{"compound": "InGaZnO4 in a low-density amorphous state at 5.53 g/cm³", "system": "O atom (bonded to 1 In, 1 Ga and 1 Zn; 3.30 Å from the defect) at an O vacancy holding one H (charge -1; as H on metal; the missing O was bonded to 2 In and 1 Zn; nearest metals Zn at 1.7 Å, In at 1.7 Å, In at 2.3 Å, Zn at 3.2 Å and In at 3.3 Å)", "method": "r2SCAN", "remark": "not checked against measurements; a learned potential made the glass; metals trap two of the electrons, and in HSE06 such forms are almost never as stable as charge +1; without the cell's charged background, about 0.2 eV higher per unit of positive charge; with the core hole its sign may differ", "O 1s binding energy shift in the initial-state approximation, relative to the O mean in the pristine film [eV]": -0.31, "O 1s binding energy shift in the initial-state approximation, relative to the same atom without the defect [eV]": -0.13}